First-principles data

DFT-PBEsol gives SnCu$_4$Ag [F$\bar{4}$3m] a lattice constant a of 6.943 Å, a density of 9.540 g/cm³ and a mean distance to the nearest neighbour of 2.592 Å.
r2SCAN+rVV10 predicts that Ge3Bi2Te6 [R-3m] has a lattice constant a of 4.283 Å, a lattice constant c of 62.77 Å, a density of 7.001 g/cm³ and a mean distance to the nearest neighbour of 3.004 Å. In experiments on it, a = 4.268 Å (trigonal) and the density is 7.111 g/cm³ (trigonal, X-ray density).
DFT-r2SCAN predicts that Sn$_2$Ag$_5$Cu [Pm] (-1.5% uniaxial strain along [001]) has a lattice constant a of 5.140 Å, a lattice constant b of 4.763 Å, a lattice constant c of 5.888 Å, a density of 9.681 g/cm³, a mean distance to the nearest neighbour of 2.878 Å and a shortest distance from Ag to its first shell of neighbours of 2.845 Å.
DFT-PBEsol predicts that Au$_5$Mo [P2/m] (+1.6% biaxial strain in the (001) plane) has a lattice constant a of 4.337 Å, a lattice constant b of 4.103 Å, a lattice constant c of 6.115 Å, a density of 17.63 g/cm³, a mean distance to the nearest neighbour of 2.780 Å and a shortest distance from Mo to its first shell of neighbours of 2.779 Å.
DFT-r2SCAN gives AlGa$_6$AsSb$_6$ [R3m] (at 1 GPa) a lattice constant a of 4.276 Å, a lattice constant c of 73.26 Å, a density of 5.372 g/cm³, a mean distance to the nearest neighbour of 2.598 Å, a shortest distance from As to its first shell of neighbours of 2.449 Å and a longest distance from As to its first shell of neighbours of 2.568 Å.
DFT-r2SCAN gives MoTiGe [Pnma] (at 2.5 GPa) a lattice constant a of 6.760 Å, a lattice constant b of 3.379 Å, a lattice constant c of 8.195 Å, a density of 7.680 g/cm³, a mean distance to the nearest neighbour of 2.556 Å and a shortest distance from Ti to its first shell of neighbours of 2.631 Å.
DFT-r2SCAN predicts that AgV$_3$ [Pm$\bar{3}$m] (at 7.5 GPa) has a lattice constant a of 3.805 Å, a density of 7.860 g/cm³, a mean distance to the nearest neighbour of 2.690 Å, a shortest distance from V to its first shell of neighbours of 2.690 Å, a longest distance from V to its first shell of neighbours of 2.690 Å and a change in volume of -3.773 %.
DFT-r2SCAN gives V$_2$TiHfN$_4$ [Pmm2] (+0.8% uniaxial strain along [001]) a lattice constant a of 3.018 Å, a lattice constant b of 4.271 Å, a lattice constant c of 6.055 Å, a density of 8.178 g/cm³, a mean distance to the nearest neighbour of 2.082 Å and a shortest distance from Ti to its first shell of neighbours of 2.060 Å.
DFT-r2SCAN gives GaAlTa$_{16}$ [C2/m] (at 2.5 GPa) a lattice constant a of 10.25 Å, a lattice constant b of 9.632 Å, a lattice constant c of 6.801 Å, a density of 15.68 g/cm³, a mean distance to the nearest neighbour of 2.821 Å and a shortest distance from Al to its first shell of neighbours of 2.823 Å.
r2SCAN+D3(BJ) predicts that Zr3Se2Te4 [P-3m1] (-0.75% biaxial strain in the (0001) plane) has a lattice constant a of 3.878 Å, a lattice constant c of 19.79 Å, a density of 6.068 g/cm³, a mean distance to the nearest neighbour of 2.826 Å, a shortest distance from Se to its first shell of neighbours of 2.711 Å and a longest distance from Se to its first shell of neighbours of 2.711 Å.
DFT-r2SCAN predicts that NiCoZr$_2$Si$_2$ [C2/m] (+1.5% uniaxial strain along [100]) has a lattice constant a of 9.773 Å, a lattice constant b of 3.579 Å, a lattice constant c of 5.087 Å, a density of 6.649 g/cm³, a mean distance to the nearest neighbour of 2.467 Å and a shortest distance from Co to its first shell of neighbours of 2.318 Å.
DFT-r2SCAN predicts that Ga$_4$N$_3$P [Cm] has a lattice constant a of 12.43 Å, a lattice constant b of 3.357 Å, a lattice constant c of 5.808 Å, a density of 5.440 g/cm³, a mean distance to the nearest neighbour of 2.013 Å and a β of the conventional cell of 117.6 °.
DFT-PBEsol gives Al$_{11}$Cr$_4$ [P$\bar{1}$] (+3.6% uniaxial strain along [100]) a lattice constant a of 5.219 Å, a lattice constant b of 5.104 Å, a lattice constant c of 8.797 Å, a density of 3.795 g/cm³, a mean distance to the nearest neighbour of 2.513 Å and a shortest distance from Al to its first shell of neighbours of 2.463 Å.
DFT-PBEsol gives OsBa$_2$N$_2$ [I4/mmm] a lattice constant a of 4.141 Å, a lattice constant c of 12.84 Å, a density of 7.437 g/cm³ and a mean distance to the nearest neighbour of 2.228 Å.
r2SCAN+rVV10 predicts that Re$_2$HfS$_3$Se$_2$Te [Cm] (-1.6% biaxial strain in the (001) plane) has a lattice constant a of 16.89 Å, a lattice constant b of 3.290 Å, a lattice constant c of 6.873 Å, a density of 8.487 g/cm³, a mean distance to the nearest neighbour of 2.462 Å and a shortest distance from Re to its first shell of neighbours of 2.346 Å.
DFT-r2SCAN gives Bi$_8$Te$_3$ [R$\bar{3}$m] (-1.5% biaxial strain in the (0001) plane) a lattice constant a of 4.432 Å, a lattice constant c of 69.64 Å, a density of 8.639 g/cm³, a mean distance to the nearest neighbour of 3.077 Å, a shortest distance from Bi to its first shell of neighbours of 3.043 Å and a longest distance from Bi to its first shell of neighbours of 3.268 Å.